Calculated properties

clean Al(111), surface Al atom (bonded to 9 Al, and to Al of the adsorbate; 0.1 Å below the adsorbate-free surface's top heavy atom; one of 2 alike) beside the adsorbed product of the step AlCl3 → AlCl2* + Cl*, coverage 0.91 per nm²; r2SCAN+rVV10 (remark: the product may have lower forms); shortest bond length Al-Al 2.75 Å; longest bond length Al-Al 2.97 Å; bond length Al-Al (to the adsorbate) 2.62 Å